Computed values

| Crystal | Symmetry | Method | ρλ product along the least favorable axis [×10⁻¹⁶ Ω m²] | Spin polarization P of the electric current [%] |
|---|---|---|---|---|
| Mn₅MoNb₄ | P4/mmm, No. 123 | r²SCAN | 23.3 | -9 |